Simulation summary

## fluorite-type Ga<sub>2</sub>Pt, Pb<sub>Pt</sub>, substituted fraction x = 1/8
r²SCAN results
remark: doubtful
ΔE<sub>sub</sub>: 2.5 eV

## WTaTe4 (space group P-6m2), Bi substituting for Ta, 1 in 4
MACE-MPA-0 (machine-learned potential) results
remark: doubtful: it includes the strain energy of another functional's geometry
ΔE<sub>sub</sub>: 2.3 eV

## rhombohedral Al<sub>2</sub>GaN<sub>3</sub> (space group R3), Sn<sub>Ga</sub> (site 1 of 2), substituted fraction x = 1/8
MACE-MPA-0 (machine-learned potential) results
ΔE<sub>sub</sub>: 1.8 eV

## TaNbC2 (space group R-3m), B substituting for C, 1 in 14
r²SCAN results
ΔE<sub>sub</sub>: 0.1 eV

## trigonal GaBP<sub>2</sub> (space group P3m1), Mg<sub>Ga</sub>, substituted fraction x = 1/9
PW91 results
remark: doubtful: it includes the strain energy of another functional's geometry
ΔE<sub>sub</sub>: 0.3 eV

## 2H-InCuO<sub>2</sub>, Pb<sub>In</sub>, substituted fraction x = 1/8
GGA-PBE results
ΔE<sub>sub</sub>: 1.9 eV

## 4H-SiC (space group P6<sub>3</sub>mc), B<sub>C</sub> (site 1 of 2), biaxial ε<sub>∥</sub> = -1.6% on (0001), doping level 1/16
PET-OMat-S (machine-learned potential) results
ΔE<sub>sub</sub>: 2.2 eV

## monoclinic Al<sub>2</sub>GaSb<sub>2</sub>As (space group Cm), Sn<sub>Al</sub>, substituted fraction x = 1/10
PET-OMat-S (machine-learned potential) results
ΔE<sub>sub</sub>: 0.7 eV

## tetragonal TiN (space group I4/mmm), S<sub>N</sub>, biaxial ε<sub>∥</sub> = +0.75% on (001), doping level 1/16
LDA results
remark: doubtful: it includes the strain energy of another functional's geometry
ΔE<sub>sub</sub>: 3.0 eV

## tetragonal Al<sub>5</sub>Mg<sub>2</sub> (space group I4/mmm), Hg<sub>Mg</sub>, substituted fraction x = 1/10
MACE-MPA-0 (machine-learned potential) results
ΔE<sub>sub</sub>: 0.1 eV

## rhombohedral Tl<sub>3</sub>AsS<sub>3</sub> (space group R3m), Si<sub>As</sub>, substituted fraction x = 1/4
MACE-MPA-0 (machine-learned potential) results
ΔE<sub>sub</sub>: -0.5 eV

## cubic Si<sub>7</sub>C (space group P-43m), P<sub>Si</sub> (next to 1 C), substituted fraction x = 1/28
MACE-MPA-0 (machine-learned potential) results
ΔE<sub>sub</sub>: -0.2 eV